Calculated properties

With HSE06, we obtain for the (001) facet of MgHg₄Te₅ (#119) (terminated by half a layer of Hg, with Te and Mg beneath, from the bulk band edges) a VBM depth below vacuum of 5.36 eV.